First-principles data

Compound  Symmetry  Functional  Average nearest-neighbor distance around Sb (CN = 5) [angstrom]
Bi5SbO8S  P1  PBEsol  2.279
BrCdS2Sb  C2/m, #12  r2SCAN  2.747